When P replacing Se (next to 1 Cd and 3 Zn) in ordered Cd₀.₅Zn₀.₅S₀.₅Se₀.₅ in P3m1 (1 in 8) is calculated with LDA, the lattice constant a is 3.954 Å, the c-axis lattice parameter is 13.31 Å, the mean dopant–neighbour distance over the 4 closest atoms is 2.329 Å and the atomic volume change ΔΩ/Ω0 is -1.233 %.
We ran PBE+D3(BJ)+U on SnCuO₂ in P4mm and found that its calculated energy gap is 0.00 eV.
When neutral Si on the Zr site (4-fold site) in HfZr₂SiO₈ in I4̄ (24-atom cell, from the pure elements) is calculated with MACE-MPA-0 (machine-learned potential), the formation energy E_f is 2.94 eV.
We ran LDA on α-AgF2 in Pbca (remark: doubtful: it includes the strain energy of another functional's geometry) and found that its E_f is -1.21 eV per atom. Measurements on AgF2 (Pbca) find a formation enthalpy of -365 kJ/mol (α).
When the (100) surface of HfZrO4 in P21 (15.1 Å film) is calculated with PBEsol, the surface energy per unit area is 1.89 J/m^2.
We ran PBEsol on the (100) ZrTiN surface in Pmn2₁ (7.9 Å film) and found that its calculated energy gap is 0.00 eV.
When a sheet of In₅GaTe₄Se₂ is calculated with PBE0@PBE, the VBM depth below vacuum is 6.26 eV.
When the (0001) trigonal tellurium surface (11.9 Å film) is calculated with HSE03, the E_vac − E_CBM is 4.96 eV. Measurements on Te (P3121) find an electron affinity of 4.6 eV.
We ran r²SCAN on the (110) zinc-blende tantalum(IV) carbide surface (5.1 Å film) and found that its mean distance to the closest neighbouring atom is 2.029 Å, its film thickness measured between the outermost atomic centers is 3.563 Å and its closest atom–atom distance is 2.008 Å.
When the (112̄0) InBNSb surface in R3m (7.2 Å film) is calculated with PBEsol, the mean distance to the closest neighbouring atom is 1.830 Å, the film thickness measured between the outermost atomic centers is 5.920 Å and the closest atom–atom distance is 1.356 Å.
When a neutral Cu-on-Sb antisite in Mg6CuSb in Amm2 (32-atom cell) is calculated with r²SCAN, the mean outward relaxation of the nearest neighbours around the defect is -0.194 Å and the largest host-atom relaxation distance is 0.404 Å.
We ran PBEsol on the (001) rock-salt magnesium selenide surface (10.9 Å film) and found that its surface energy per unit area is 0.40 J/m^2.